With r2SCAN on r2SCAN+rVV10 geometries, we obtain for one NH3 molecule in borosilicate glass with an atomic ratio B:Si = 4:15 (modeled as Si30B8O72) (most stable site in a single supercell, center 2.08 Å from the nearest unperturbed host atom, shortest guest–host distance d(N–B) = 1.64 Å) (remark: not checked against measurements; the glass is a bond-switching model) an E_sol (vs. free gas, < 0 if bound) of -0.99 eV.
Calculations on one Ar atom in vitreous GeSe (most stable site in a single supercell, center 2.19 Å from the nearest unperturbed host atom, shortest guest–host distance d(Ar–Se) = 3.14 Å) with rev-vdW-DF2 on r2SCAN+rVV10 geometries (remark: not checked against measurements; a learned potential made the glass; bonds of the glass change) yield an E_sol (vs. free gas, < 0 if bound) of 0.50 eV.
Calculations on substitutional hafnium on the nickel site (Hf_Ni) in Ni2Al3 [P-3m1, No. 164] with optB86b-vdW on r2SCAN geometries (remark: not checked against measurements; may not be converged with the cell's size) yield a Hf impurity formation energy, referenced to bulk Hf and bulk Ni of 3.87 eV.
Calculations on an Pd atom inserted into amorphous Ru50Ti50 (initial guess: largest voids, structure relaxed, mean across sites) with RPBE on r2SCAN geometries (remark: not checked against measurements; a learned potential made the glass) yield a solution energy with bulk palladium as the reference state of -0.22 eV and a solution energy at the saddle point of the lowest-barrier hop, relative to bulk Pd of 0.90 eV.
With PBEsol on r2SCAN geometries, we obtain for interstitial Zn in WC [P-6m2] (remark: not checked against measurements) an E_sol(Zn) vs. bulk Zn of 7.35 eV.
With DFT (r2SCAN), we obtain for substitutional bismuth on the titanium site (Bi_Ti) in Ti5Si3 [P63/mcm, No. 193] (most stable of the symmetry-inequivalent sites) (remark: not checked against measurements) a Bi impurity formation energy, referenced to bulk Bi and bulk Ti of 3.65 eV.
With PBEsol on r2SCAN geometries, we obtain for substitutional vanadium on the silicon site in NbSi2 [P6222, No. 180] (remark: not checked against measurements) a V impurity formation energy, referenced to bulk V and bulk Si of 1.77 eV.
With DFT (r2SCAN), we obtain for an interstitial Fe impurity in hydrogenated silicon nitride dielectric (amorphous SiN:H, [H] = 20 at.%) (q = -1, midgap Fermi level, mean over the most stable site in each supercell) (remark: not checked against measurements; the glass is a bond-switching model; the glass settled further in some cells) a solution energy with bulk iron as the reference state of 1.84 eV and a solution energy relative to a free iron atom of -2.79 eV.
With r2SCAN+rVV10 on rescaled r2SCAN geometries, we obtain for the bound P–vacancy pair, with the vacancy on the Si site, in WSi2 [I4/mmm, No. 139] (P coordinated by 5 W and 9 Si, vacancy formation energy included, P from PH3 releasing H2, removed Si referenced to elemental Si) (remark: not checked against measurements; vacancy energies converge slowly with the cell's size in this crystal) an E_sol (no ZPE) of 0.30 eV and an energy of solution corrected for zero-point vibrations using r2SCAN frequencies of 0.11 eV.
With PBE0-D3(BJ) on r2SCAN+rVV10 geometries, we obtain for one He atom in vitreous Na2Si2O5 (most stable site in a single supercell, center 2.87 Å from the nearest unperturbed host atom, shortest guest–host distance d(He–Na) = 2.87 Å) (remark: not checked against measurements; a learned potential made the glass) an E_sol (vs. free gas, < 0 if bound) of -0.05 eV.
With DFT (r2SCAN), we obtain for substitutional bismuth on the zirconium site (Bi_Zr) in ZrN [Fm-3m, No. 225] (remark: not checked against measurements) a Bi impurity formation energy, referenced to bulk Bi and bulk Zr of 7.67 eV.
With DD-PBE0 on r2SCAN geometries, we obtain for an Rh atom inserted into amorphous GeS2 (q = +2, midgap Fermi level, mean over the most stable site in each supercell) (remark: not checked against measurements; a learned potential made the glass; the guest binds to a flaw of the glass in some cells; an electronic state is unsure; charge or spin leaves the guest in some cells; the glass settled further in some cells) a solution energy relative to a free rhodium atom of -2.99 eV.
With PBEsol on rescaled r2SCAN geometries, we obtain for I trapped at a vacancy of C in TaC [Fm-3m] (I next to 6 Ta and 12 C, including the vacancy's formation, I taken from HI with release of H2, removed C referred to the pure element) (remark: not checked against measurements; the small cell strains the trapped impurity, raising its energy) an E_sol (no ZPE) of 8.91 eV and an energy of solution corrected for zero-point vibrations using r2SCAN frequencies of 8.95 eV.
Calculations on an interstitial nickel atom (Ni_i) in MoP [P-6m2, No. 187] with PBEsol on r2SCAN geometries (remark: not checked against measurements) yield an E_sol(Ni) vs. bulk Ni of 2.05 eV.
With r2SCAN+rVV10 on rescaled r2SCAN geometries, we obtain for an interstitial boron atom (B_i) in Ti2CN [I41/amd, No. 141] (most stable site, B next to 1 N and 2 C and 1 Ti, B taken from α-rhombohedral B) (remark: not checked against measurements) an E_sol (no ZPE) of 3.78 eV.
With DFT (r2SCAN), we obtain for an extra Sn atom in amorphous Ti38B25N37 (relaxed from the largest voids, mean over sites) (remark: not checked against measurements; a learned potential made the glass) a solution energy with bulk tin as the reference state of 1.95 eV.
Calculations on an Ti atom inserted into amorphous HfO2 (q = +2, midgap Fermi level, mean over the most stable site in each supercell) with PBEsol on r2SCAN geometries (remark: not checked against measurements; a learned potential made the glass; an electronic state is unsure; the glass settled further in some cells; this method may prefer other sites) yield a solution energy with bulk titanium as the reference state of -1.78 eV and a solution energy relative to a free titanium atom of -7.61 eV.
Calculations on an interstitial iodine atom (I_i) in Al [Fm-3m, No. 225] (ground-state configuration, I kicks out Al and occupies its site, 13 Al neighbours, host Al off lattice sites, I supplied by HI with H2 evolved) with DFT (r2SCAN) (remark: not checked against measurements; the small cell strains the interstitial, raising its energy) yield an E_sol (no ZPE) of 6.63 eV and a solution energy E_sol including zero-point energy of 6.64 eV.
Calculations on substitutional germanium on the titanium site (Ge_Ti) in Ti3SiC2 [P63/mmc, No. 194] (most stable of the symmetry-inequivalent sites) with RPBE on r2SCAN geometries (remark: not checked against measurements) yield a Ge impurity formation energy, referenced to bulk Ge and bulk Ti of 4.61 eV.
Calculations on substitutional zirconium on the molybdenum site (Zr_Mo) in Mo3Al [Pm-3n, No. 223] with optB86b-vdW on r2SCAN geometries (remark: not checked against measurements) yield a Zr impurity formation energy, referenced to bulk Zr and bulk Mo of 0.20 eV.
Calculations on substitutional calcium on the silicon site (Ca_Si) in CoSi2 [Fm-3m, No. 225] (rich limits from the elemental reference phases or the onset of spontaneous vacancy formation, neglecting secondary compound phases) with PBEsol on r2SCAN geometries (remark: not checked against measurements) yield a defect formation energy of dissolved Ca, Co-rich chemical potentials, bulk Ca reference of 2.15 eV and a defect formation energy of dissolved Ca, Si-rich chemical potentials, bulk Ca reference of 3.02 eV.
Calculations on Ca on Mo's site in Mo2C [Pbcn] (rich limits set by the pure elements or spontaneous vacancies, ignoring other compounds) with DFT (r2SCAN) (remark: not checked against measurements) yield a defect formation energy of dissolved Ca, Mo-rich chemical potentials, bulk Ca reference of 1.63 eV and a defect formation energy of dissolved Ca, C-rich chemical potentials, bulk Ca reference of 1.38 eV.
Calculations on an Rh atom inserted into amorphous Zn2SiO4 (q = +2, midgap Fermi level, mean over the most stable site in each supercell) with r2SCAN+rVV10 on r2SCAN geometries (remark: not checked against measurements; a learned potential made the glass) yield a solution energy with bulk rhodium as the reference state of 1.93 eV and a solution energy relative to a free rhodium atom of -3.86 eV.
Calculations on substitutional lanthanum on the iridium site (La_Ir) in IrSi [Pnma, No. 62] with PBEsol on r2SCAN geometries (remark: not checked against measurements) yield a La impurity formation energy, referenced to bulk La and bulk Ir of 3.08 eV.
Calculations on an interstitial boron atom (B_i) in Ti2AlN [P63/mmc, No. 194] (B at the most stable site, with 3 Al and 6 Ti neighbors, relative to α-rhombohedral boron) with RPBE on rescaled r2SCAN geometries (remark: not checked against measurements) yield an E_sol (no ZPE) of 1.00 eV.
With DFT (r2SCAN), we obtain for an Rh atom inserted into amorphous Ge2As3Se5 (q = 0, average of the lowest-energy sites of the cells) (remark: not checked against measurements; a learned potential made the glass; charge or spin leaves the guest in some cells; the guest binds to a flaw of the glass in some cells; the glass settled further in some cells) a solution energy with bulk rhodium as the reference state of -0.07 eV and a solution energy relative to a free rhodium atom of -5.47 eV.
With optB86b-vdW on r2SCAN geometries, we obtain for substitutional niobium on the zirconium site (Nb_Zr) in ZrB2 [P6/mmm, No. 191] (remark: not checked against measurements; may not be converged with the cell's size) a Nb impurity formation energy, referenced to bulk Nb and bulk Zr of 0.89 eV.
With PBEsol on rescaled r2SCAN geometries, we obtain for interstitial Cl in W [Pm-3n] (most stable site, Cl next to 5 W, Cl taken from Cl2 gas) (remark: not checked against measurements) an E_sol (no ZPE) of 5.69 eV and an energy of solution corrected for zero-point vibrations using r2SCAN frequencies of 5.75 eV.
Calculations on substitutional chromium on the nickel site (Cr_Ni) in Ni2Si [Pnma, No. 62] (lowest of the nonequivalent sites, elemental-reference or zero-vacancy-energy bounds for the rich limits, equilibrium with other compounds disregarded) with optB86b-vdW on r2SCAN geometries (remark: not checked against measurements) yield a defect formation energy of dissolved Cr, Ni-rich chemical potentials, bulk Cr reference of 1.03 eV and a defect formation energy of dissolved Cr, Si-rich chemical potentials, bulk Cr reference of 0.22 eV.
With optB86b-vdW on r2SCAN geometries, we obtain for Mo on Zr's site in ZrC [Fm-3m] (rich limits set by the pure elements or spontaneous vacancies, ignoring other compounds) (remark: not checked against measurements) a defect formation energy of dissolved Mo, Zr-rich chemical potentials, bulk Mo reference of 1.16 eV and a defect formation energy of dissolved Mo, C-rich chemical potentials, bulk Mo reference of -0.02 eV.
Calculations on Co on Si's site in Ni3Si [Pm-3m] (rich limits set by the pure elements or spontaneous vacancies, ignoring other compounds) with RPBE on r2SCAN geometries (remark: not checked against measurements) yield a defect formation energy of dissolved Co, Ni-rich chemical potentials, bulk Co reference of 0.58 eV and a defect formation energy of dissolved Co, Si-rich chemical potentials, bulk Co reference of 2.28 eV.
Calculations on an extra Ir atom in amorphous AlN (charge -1, Fermi level at mid-gap, mean over cells' lowest sites) with PBEsol on r2SCAN geometries (remark: not checked against measurements; a learned potential made the glass) yield a solution energy with bulk iridium as the reference state of 2.41 eV and a solution energy relative to a free iridium atom of -5.96 eV.